Formula  Space group  Method  Remark  Largest spin moment on one atom [μB]
Na2US3  C2/m  HSE06 hybrid DFT  -  1.905
Ca2LaRuO6  Pc  r2SCAN meta-GGA  not the ground state  1.797